Formula & Space group & System & Theory & Remark & Result \\
\hline
FeIr2Zn & P4/mmm & (001)-plane biaxial strain: +2% & r²SCAN+SOC & - & near-Fermi-level density of states (DOS, window half-width ≈ 0.4 eV) 0.690 states/eV per atom; maximum spin magnetic moment on a single atom 3.024 μB; maximum absolute local orbital moment 0.090 μB \\
RuCu11 & C2/m & - & PBEsol & - & near-Fermi-level density of states (DOS, window half-width ≈ 0.4 eV) 0.477 states/eV per atom; shear modulus (VRH average) 58.92 GPa; Hill-averaged Young's modulus 159.3 GPa; isotropic Poisson ratio (VRH) 0.352; vL (polycrystal) 5.184 km/s; transverse sound velocity vt of the polycrystalline aggregate 2.479 km/s \\
FeAl5 & P-62m & spins ferromagnetic & WC & - & near-Fermi-level density of states (DOS, window half-width ≈ 0.4 eV) 0.495 states/eV per atom; maximum spin magnetic moment on a single atom 0.001 μB; DOS spin polarization near EF 7.08 % \\
ScAuAl & P-62c & -0.8% biaxial strain in the (10-10) plane & r2SCAN & - & near-Fermi-level density of states (DOS, window half-width ≈ 0.4 eV) 0.410 states/eV per atom; average in-plane stress (tensile positive) -1.549 GPa \\
Nb2WVO8 & Cmmm & - & HSE06 & not the ground state & near-Fermi-level density of states (DOS, window half-width ≈ 0.4 eV) 0.098 states/eV per atom; DOS spin polarization near EF 7.35 % \\
Ca2NiO4 & I4/mmm & AFM stacking of FM (001) layers & r2SCAN & - & near-Fermi-level density of states (DOS, window half-width ≈ 0.4 eV) 0.717 states/eV per atom; maximum spin magnetic moment on a single atom 0.350 μB; relative energy E_rel (FM-initialized state taken as zero) -1.77 meV per Ni atom \\
Sn3Hg3Se2Te4 & C2/m & C2/m order with 50% unlike pairs & MS0 & - & near-Fermi-level density of states (DOS, window half-width ≈ 0.4 eV) 0.380 states/eV per atom \\
HfCoGe & Pnma & uniaxially strained by +1.5% along [010] & r2SCAN & - & near-Fermi-level density of states (DOS, window half-width ≈ 0.4 eV) 0.670 states/eV per atom; strain energy per atom 2.133 meV atom⁻¹; σ (uniaxial, tension positive) 2.942 GPa \\